First-principles data

compound  symmetry  theory  average volume per atom [Å^3/atom]
trigonal GaB7N8  P3m1, no. 156  DFT-r2SCAN  6.5